{"compound": "clean α-Al₂O₃(0001)", "system": "Al atom (in C2H5Al; bonded to C, and to 3 O of the surface) of reacted AlEt3 (split into C2H5Al (on O) and 2 × C2H5 (on Al)), adsorbate coverage of 0.73 per nm²", "method": "r2SCAN ΔSCF on r2SCAN+rVV10 geometries", "remark": "not checked against measurements; other products may be lower", "Al 2p3/2 BE shift vs. Al bonded to 3 C in AlEt3(g) [eV]": -0.17, "initial-state part of the Al 2p3/2 shift (relative to Al bonded to 3 C in gaseous AlEt3) [eV]": 0.70, "final-state (screening) part of the Al 2p3/2 shift (relative to Al bonded to 3 C in gaseous AlEt3) [eV]": -0.87}